Q: What does DFT-LDA give for Sr2CoVO6 (space group P4/mmm, #123) (at a pressure of 16 GPa) (remark: doubtful)?
A: The net spin moment is 0.11 μB per atom.

Task: estimate the DFT-LDA result for tetragonal PbTiO3.
Answer: computed electronic band gap 1.86 eV